Simulation summary

Q: What does r²SCAN give for Sr3LaScN4 (P-1)?
A: The formation energy is -1.17 eV/atom.

Task: estimate the r²SCAN+rVV10 result for InGa3Sb4 (P-43m).
Answer: formation energy -0.01 eV/atom

Task: estimate the r²SCAN result for AuSn5Ge (P3m1) (no spin).
Answer: formation energy 0.00 eV/atom

Task: estimate the r²SCAN result for ZrCoRh2 (P4/mmm).
Answer: formation energy -0.57 eV/atom

Task: estimate the r²SCAN result for SrTaSO7 (P-1).
Answer: formation energy -2.48 eV/atom

Task: estimate the r²SCAN result for HfVMnC (I4mm).
Answer: formation energy -0.55 eV/atom

Task: estimate the r²SCAN+rVV10 result for Zn2AlO2(AsO4) (Pmn21).
Answer: formation energy -2.02 eV/atom

Q: What does r²SCAN give for SrTiO2(TeO3) (P-1)?
A: The formation energy is -2.49 eV/atom.

Q: What does B3LYP give for Cd2TaN3 (Cmc21)?
A: The formation energy is -0.36 eV/atom.

Q: What does r²SCAN+rVV10 give for Bi2Se3 (Fddd)?
A: The formation energy is -0.41 eV/atom.
As measured, Bi2Se3 (R-3m) has a formation enthalpy of -139.95 kJ/mol.

Task: estimate the r²SCAN result for La3Si3Sb (C2/m).
Answer: formation energy -0.87 eV/atom

Q: What does r²SCAN+rVV10 give for Pt3CTe (P21/c)?
A: The formation energy is -0.05 eV/atom.

Task: estimate the r²SCAN result for W2RhZn (Pmmn).
Answer: formation energy 0.10 eV/atom

Q: What does r²SCAN+rVV10 give for RhZn3Sb3 (Pm) (no spin)?
A: The formation energy is -0.15 eV/atom.

Q: What does r²SCAN give for PBrO4 (I-4)?
A: The formation energy is -1.05 eV/atom.

Q: What does r²SCAN+rVV10 give for C3HBN (P-3m1)?
A: The formation energy is -0.51 eV/atom.